Computed values

Crystal; Symmetry; Method; Volume [Å^3/atom]
KAg3Au2; Cmmm; DFT-r2SCAN; 21.5
Pd3Pt5Se8; P2/m, monoclinic; DFT-HSE06; 19.8